Simulation summary

Crystal & Symmetry & Method & Bulk modulus [GPa] \\
\hline
MgZnSnSe$_4$ & I$\bar{4}$, no. 82 & r2SCAN+rVV10 & 37 \\
cubic antiperovskite Rb$_3$OBr & - & r2SCAN+rVV10 & 21 \\
LaMnCuC & P4/nmm & r²SCAN & 94 \\
Hf$_3$CuAu$_2$Al$_3$ & P$\bar{6}$2m, no. 189 & r²SCAN & 149 \\
Ba2MnV2O8(OH) & P21/m & r2SCAN+U & 80 \\
CaCu2S2 & P-3m1 & r²SCAN & 83 \\
Ti$_3$Pd$_3$GeSi$_2$ & P$\bar{6}$2m, no. 189 & r²SCAN & 170 \\
Zr4Rh5Ir & C2/m & r²SCAN & 198 \\
Gd(OH)Se & P2$_1$/m, no. 11 & r²SCAN & 64 \\
AgPSe4 & P-1 & r2SCAN+rVV10 & 15 \\
CuAl & P$\bar{6}$m2, no. 187 & r²SCAN & 126 \\
Ag$_2$S & Cmcm, no. 63 & r²SCAN & 36 \\
TaNi4Cu & F-43m & r²SCAN & 234 \\
YbNiC$_2$ & Amm2, no. 38 & r²SCAN & 141 \\
NdIr$_3$B$_2$ & P6/mmm, no. 191 & r²SCAN & 251 \\
apatite-type NaSr$_3$Y(PO$_4$)$_3$F & P$\bar{3}$, no. 147 & r²SCAN & 82 \\